Simulation summary

We ran G0W0@HSE06 with spin-orbit coupling on InSb2Se3 (P-3m1) and found that its inversion energy by G0W0 (negative if inverted) is -0.12 eV, its margin of the class by G0W0 is 0.12 eV and its lasting inversion energy by G0W0 is 0.00 eV.